DFT results

NbAs2 (001) (C2/m) on a ZrGeTe4 (010) (Cmc21) substrate
functional: r2SCAN+rVV10
shortest interatomic distance across the interface: 2.66 Å
interfacial dipole shift: -0.475 eV

Cmce CoGe2(111) on I-42d CuBSe2(101)
functional: r2SCAN+rVV10
shortest interatomic distance across the interface: 2.34 Å
interfacial dipole shift: 0.352 eV